Simulation summary

Q: What does r²SCAN+rVV10 give for CdCl6 in No. 2?
A: The closest Cl–Cl contact distance is 2.03 Å and the dNN(Cd–Cl) is 2.55 Å.

Q: What does r2SCAN give for Zr6Ru5Ir in Immm?
A: The dNN(Zr–Ru) is 2.82 Å and the dNN(Zr–Ir) is 2.84 Å.

Task: estimate the r2SCAN result for Rb2GdIrO6 in No. 225.
Answer: dNN(Ir–O) 1.90 Å, dNN(Gd–O) 2.29 Å and dNN(Rb–O) 2.97 Å

Task: estimate the r2SCAN result for RhPu2N2 in No. 139.
Answer: dNN(Rh–N) 2.09 Å and dNN(Pu–N) 2.31 Å